Computed values

amorphous Hf0.5Zr0.5O2 on amorphous SiO2, Zr atom (bonded to 7 O at 2.04 to 2.79 Å; 3.7 Å into the amorphous Hf0.5Zr0.5O2 from the interface) in a stack by HSE06 hybrid DFT (remark: one small model of the interface) -> intrinsic-atomic-orbital (IAO) charge of Zr (ground state) 1.65 e
Si(001)/SiO2/ZrO2 stack, Zr atom (bonded to 6 O at 1.98 to 2.38 Å; 3.7 Å into the amorphous ZrO2 from the SiO2/ZrO2 interface nearest the channel's lower face) in a stack by HSE06 hybrid DFT (remark: one small model of the interface) -> intrinsic-atomic-orbital (IAO) charge of Zr (ground state) 1.61 e
a-ZrO2 on a-Al2O3, Zr atom (bonded to 6 O at 2.00 to 2.73 Å; 2.0 Å from the defect's centre; 0.5 Å into the amorphous ZrO2 from the interface) at an O vacancy (charge 0; 0.6 Å into the amorphous ZrO2 from the interface) in a stack by HSE06 hybrid DFT (remark: one small model of the interface) -> intrinsic-atomic-orbital (IAO) charge of Zr (ground state) 1.38 e